Calculations on ordered K0.5Li2.5Bi in P3m1 with r²SCAN yield an electron effective mass of 0.11 m0.